Calculated properties

According to LAK on r2SCAN geometries, an O atom (bonded to 1 In and 2 Zn; 3.18 Å from the defect) at interstitial H (charge -1; as a hydroxyl; nearest metals Zn at 2.4 Å, In at 2.6 Å, In at 2.7 Å, Zn at 2.8 Å and In at 2.9 Å) in amorphous In-Zn-O with In:Zn = 2:1 (remark: such values missed their lab check; a learned potential made the glass; it may ionize in a larger cell; metals trap two of the electrons, and in HSE06 such forms are almost never as stable as charge +1; includes a lasting rearrangement of the glass) has a nuclear quadrupole coupling constant C_Q of ¹⁷O of 1.72 MHz.

At the r2SCAN level, an O atom (bonded to 3 In and 1 Ga; 2.78 Å from the defect) at an O vacancy holding two H (charge +2; as one H on metal and a hydroxyl; the missing O was bonded to 2 In and 2 Ga; nearest metals Ga at 1.7 Å, In at 2.3 Å, In at 2.4 Å, Ga at 2.6 Å and In at 3.5 Å) in amorphous In-Ga-Zn oxide (In:Ga:Zn = 3:2:1) (remark: such values missed their lab check; a learned potential made the glass) shows a nuclear quadrupole coupling constant C_Q of ¹⁷O of 1.36 MHz and a η (EFG) of 0.87.